Simulation summary

Within r²SCAN, the (101) surface of Ba2CaWO6 [I4/m] (ending in half a plane of Ca over BaO, from the bulk band edges) is found to have an IP of 3.49 eV. Within r²SCAN, matlockite-type PrOCl(001) (top layer Cl, then Pr, from the bulk band edges) (remark: 4f levels left out) is found to have an IP of 7.45 eV.